bare TiN(100), C atom (bonded to H, 2 C and Ru; one of 4 alike) of intact adsorbed tricarbonyl(1,3-cyclohexadiene)ruthenium, coverage 0.86 per nm²
functional: r2SCAN ΔSCF on r2SCAN+rVV10 geometries
remark: not checked against measurements
initial-state part of the C 1s shift (relative to C bonded to H, 2 C and Ru in gaseous Ru(chd)(CO)3, 1.43, 1.51 and 2.22 Å from its heavy neighbours, after adding the adsorbate-free surface's work function): -0.73 eV

pristine Ru(0001), C atom (bonded to 2 H and 2 C) of intact adsorbed EtCOOH, coverage 0.99 per nm²
functional: r2SCAN ΔSCF on r2SCAN+rVV10 geometries
remark: not checked against measurements
initial-state part of the C 1s shift (relative to C bonded to 2 H and 2 C in gaseous EtCOOH, after adding the adsorbate-free surface's work function): 1.18 eV